PET-MAD-S 1.6+D3(BJ) (machine-learned potential) predicts that Na3LuBr6 (R3) has a volume of 29.3 Å³ per atom.